First-principles data

Q: What does HSE06@PBE give for ordered Cd0.5Zn0.5S(11-20) surface (space group R3m, No. 160) (4.0 Å thick)?
A: The ionization potential is 6.9 eV.

Task: estimate the DFT (PBEsol) result for the (001) surface of diamond cubic Si (space group Fd-3m) (16.3 Å film, hydrogen-capped).
Answer: ionization potential 4.8 eV

Task: estimate the DFT (PBE) result for GaBP2(11-20) surface (space group P3m1, No. 156) (7.1 Å thick).
Answer: ionization potential 5.2 eV

Task: estimate the PBE+D3(BJ) result for a sheet of InSbSeTe2 (space group R3m) (1 layer) (remark: doubtful).
Answer: ionization potential 5.3 eV

Task: estimate the DFT (PBEsol) result for InGa2Sb2Bi(11-20) surface (space group P3m1, No. 156) (8.9 Å thick).
Answer: ionization potential 4.4 eV

Q: What does DFT (PBE) give for lithium zinc antimonide(11-20) surface (space group P6_3mc, No. 186) (4.3 Å thick)?
A: The ionization potential is 4.2 eV.

Task: estimate the HSE06@PBE result for ordered AgIn0.5Ga0.5Se2(100) surface (space group I-4, No. 82) (6.0 Å thick).
Answer: ionization potential 6.2 eV

Task: estimate the r²SCAN+D3(BJ)-ATM result for a neutral vacant Te site (site 2 of 2) in a sheet of MoSeTe (supercell size: 36 atoms) (remark: doubtful).
Answer: ionization potential 5.1 eV